BAl3P3As [Pm, No. 6] by mTASK (remark: doubtful) -> conduction-band effective mass 0.31 mₑ
BaBO3 [P1, No. 1] by GGA-PBEsol -> ε(0) 8.7
Y6Pd2LiAg3 [I4mm] by HISS -> cell volume per atom 23.5 Å^3/atom
Na2Rh [Fm-3m, No. 225] by optPBE-vdW -> net spin moment 0.29 μ_B/atom